r²SCAN (on a learned potential's structures, which DFT didn't relax again where its forces were small, with any size correction from that potential's own relaxations) run on Al1 O4 Ta1 in I41md, ion: Al, by: vacancy, directions: 3 finished: migration barrier E_m for 3D Al diffusion by the vacancy mechanism = 2.47 eV